[r²SCAN+rVV10] tBuOH adsorbed on bare Ir(111), coverage 0.98 per nm², intact: closest bonding distance of adsorbate O to surface Ir = 2.24 angstrom, largest change in C-O bond length on adsorption = 0.042 angstrom, largest-magnitude change in C-C bond length on adsorption (signed) = -0.013 angstrom